DFT results

PBEsol gives CuInPI (I212121) (-1.5% biaxial strain in the (100) plane) a longest I bond length in the first coordination shell of 2.982 Å and a strain component in the direction normal to (100) of 1.929 %.

PBEsol predicts that SrPbAsI (Pmm2) (at 1.5 GPa) has a longest I bond length in the first coordination shell of 3.137 Å and a volume change of -6.694 %.

r2SCAN+D3(BJ) gives CrI2 (P2_1) (+3% biaxial strain in the (010) plane) a longest I bond length in the first coordination shell of 2.773 Å and a strain component in the direction normal to (010) of -1.852 %.

PBEsol predicts that Tl2InI3 (Cmmm) (at 4.5 GPa) has a longest I bond length in the first coordination shell of 3.423 Å and a volume change of -12.81 %.

PBEsol gives Cs2SnBr3I3 (Fmm2) a longest I bond length in the first coordination shell of 2.858 Å.

r2SCAN+D3(BJ) predicts that TaCl2I2 (Immm) has a longest I bond length in the first coordination shell of 2.902 Å.

PBE gives CsGeI2Br (Pmmm) a longest I bond length in the first coordination shell of 3.071 Å.

PBE+D3(BJ) gives CuBiBr2I2 (P2/m) (at 4.5 GPa) a longest I bond length in the first coordination shell of 3.006 Å and a volume change of -13.43 %.

r2SCAN+D3(BJ) gives beta-BiI (C2/m) (+0.5% biaxial strain in the (100) plane) a longest I bond length in the first coordination shell of 3.127 Å.

r2SCAN gives AuTe2I (Pmma) (-1.2% biaxial strain in the (001) plane) a longest I bond length in the first coordination shell of 4.045 Å and a strain component in the direction normal to (001) of 1.186 %.

PBE+D3(BJ) gives Sb2SSeI2 (Pmn21) a longest I bond length in the first coordination shell of 3.145 Å.

PBEsol predicts that Cs2Ge2Br3I3 (Cm) (-1.2% biaxial strain in the (001) plane) has a longest I bond length in the first coordination shell of 2.852 Å and a strain component in the direction normal to (001) of 0.368 %.

PBE+D3(BJ) gives AuInI4 (C2/m) (at 2 GPa) a longest I bond length in the first coordination shell of 3.049 Å and a volume change of -8.220 %.

PBE+D3(BJ) gives LuNbP2I2 (Pm) (+1.5% biaxial strain in the (100) plane) a longest I bond length in the first coordination shell of 3.127 Å and a strain component in the direction normal to (100) of -0.637 %.

PBE predicts that Cs2Pb2Cl3I3 (Pmm2) (at 0.5 GPa) has a longest I bond length in the first coordination shell of 3.252 Å and a volume change of -2.927 %.

PBE predicts that Ni2PI (Cm) (+2.4% biaxial strain in the (001) plane) has a longest I bond length in the first coordination shell of 2.534 Å and a strain component in the direction normal to (001) of -2.211 %.

PBEsol predicts that Y2Se2HI (Pmm2) (-3% biaxial strain in the (010) plane) has a longest I bond length in the first coordination shell of 2.946 Å and a strain component in the direction normal to (010) of 0.967 %.

PBE+D3(BJ) gives La2Cl3I3 (Amm2) (+1.5% uniaxial strain along [100]) a longest I bond length in the first coordination shell of 3.903 Å and an average lateral strain of -0.335 %.